Simulation summary

Within PBEsol on HSE06 geometries, N on O's site next to Na on Mg's site in MgO [Fm-3m] (charge +3, spin 1/2, about C1 symmetry, nucleus: Mg with 5 O at 1.87 to 2.47 Å and 1 N at 1.96 Å, 1.96 Å from the atom with the most spin) is found to have a ²⁵Mg quadrupolar coupling constant C_Q of 12.4 MHz and a site spin magnetisation (Voronoi-cell integration) of 0.024 electrons.